compound & symmetry & system & method & ΔE vs. competing-phase mixture (BEEF-vdW) [meV per atom] \\
\hline
Pt4Au5P & Cmmm, #65 & compare: mixture & BEEF-vdW against the same mixture relaxed again & 15 \\
Zn3SnSe5 & C222_1, #20 & compare: mixture & BEEF-vdW against the same mixture relaxed again & 5 \\